Crystal; Symmetry; Method; Result
Ca2AgO6I; R3; GGA-PBEsol; formation energy -1.57 eV per atom
PbLa2SnO6; R3; DFT-LDA; "hole mass (harmonic mean over directions) 2.151 m_e; shear modulus (Hill average) 36.89 GPa; Young's modulus (Hill average) 98.33 GPa; elastic constant C11 214.7 GPa; elastic constant C12 129.8 GPa"